bare W(110), reaction MoO2Cl2 → MoO2Cl2* (between the inhibitors) at a full inhibitor layer of butanethiol (bound by BuSH → C4H9S* + ½ H2; 6.1 per nm²), less one molecule per cell,, 1.48 nm² cell, gas at 10 Pa by transition-state theory on r2SCAN+rVV10 (remark: not checked against measurements; from a constrained structure, not a true saddle; the adsorbed precursor is ionized, so this holds only at about one per cell; the inhibitors move aside, over an unknown barrier; the reference layer relaxed to a lower form; the top may be a constrained point on the way into the layer; with estimated vibrations) => Arrhenius parameter E_a for the rate constant from the adsorbed state at 400 °C 0.17 eV, log10 of the attempt frequency for reaction from the adsorbed state in s⁻¹ at 400 °C 12.2, log10 of the rate constant from the adsorbed state in s⁻¹ at 400 °C 10.9
clean TiN(100) surface, reaction TiBr4 → TiBr3* + Br* at a full inhibitor layer of butanethiol (bound by BuSH → C4H9S* + ½ H2; 5.6 per nm²), less one molecule per cell,, 1.78 nm² cell, gas at 10 Pa by transition-state theory on r2SCAN+rVV10 (remark: not checked against measurements; an unconfirmed saddle; other bonds change too; the inhibitors move aside, over an unknown barrier; the reference layer relaxed to a lower form; with estimated vibrations) => log10 k_r (reverse reaction, k_r in s⁻¹) at 400 °C 3.7
Cu(111) (clean surface), reaction Ru(EtCp)2 → C14H17Ru* + H* (by C-H scission; Ru(EtCp)2 = bis(ethylcyclopentadienyl)ruthenium) at a full inhibitor layer of isopropanol (bound by iPrOH → C3H7O* + ½ H2; 3.4 per nm²), 1.48 nm² cell, gas at 10 Pa by transition-state theory on r2SCAN+rVV10 (remark: not checked against measurements; assumes that the H is carried off; the inhibitors move aside, over an unknown barrier; with estimated vibrations) => base-10 logarithm of the per-site net rate in s⁻¹ at 150 °C, assuming no competing reactions -14.7, base-10 logarithm of the per-site net rate in s⁻¹ at 250 °C, assuming no competing reactions -12.0, base-10 logarithm of the per-site net rate in s⁻¹ at 350 °C, assuming no competing reactions -10.1
a-MoO3 with 4.1 OH/nm² (Mo native oxide model), tetrakis(dimethylamido)hafnium adsorbed on a full inhibitor layer of bis(dimethylamino)dimethylsilane (bound by SiMe2(NMe2)2 + H* → SiC4H12N* + C2H7N; 2.0 per nm²), less one molecule per cell,, 1.46 nm² cell by r2SCAN+rVV10 (remark: one patch of a glass that a learned potential made) => shortest adsorbate–surface Hf–O distance (Hf of the adsorbate, O of the surface) 2.14 Å, height of the precursor's Hf relative to the undisturbed layer's topmost non-H atom -0.3 Å, net Bader charge on the adsorbed molecule 0.88 e